DFT results

| Crystal | Symmetry | System | Theory | Remark | Equilibrium charge state q at the dislocation core for EF = E_VBM + Eg/2 [e] | Thermodynamically stable defect charge state in bulk, midgap Fermi level [e] | 0/-1 charge-state transition energy at the dislocation core, referenced to the bulk valence band edge [eV] | Bulk defect level (+1/-1) above Ev [eV] |
|---|---|---|---|---|---|---|---|---|
| silicon (Si) | Fd-3m, No. 227 | B interstitial at the Lomer dislocation, Burgers vector 1/2⟨110⟩, line along ⟨110⟩, glide plane (001), core structure: 5/7 ring, one defect per 15.4 Å of line | HSE06 on r²SCAN geometries | not checked against measurements; the crystal between the cell's cores is strongly sheared | -1 | 1 | 0.39 | 0.89 |